We ran HSE06 on LiScSSe [Cc] and found that its Sc–neighbour distance averaged over the 4 closest atoms is 2.506 angstrom. We ran HSE06 on Sc3AlN4 [Amm2] and found that its Sc–neighbour distance averaged over the 4 closest atoms is 2.083 angstrom.